| Compound | Symmetry | System | Method | Energy relative to the unstrained cell [meV/atom] | Mean in-plane stress, positive in tension [GPa] |
|---|---|---|---|---|---|
| MgS5Zn4 | #160 | +3% biaxial strain parallel to (0001) | r²SCAN | 15.81 | 4.018 |